DFT results

interstitial H near the interface of amorphous Al2O3 on amorphous In3GaZn2O8, 3.6 Å into the amorphous In3GaZn2O8 from interface 2, bonded to 1 O at charge +1, bonded to 1 In + 1 Zn at charge -1 / r2SCAN meta-GGA (remark: one site in one model; shallow levels aren't counted) / stable charge state q for any E_F in the a-In3GaZn2O8 gap: 1 e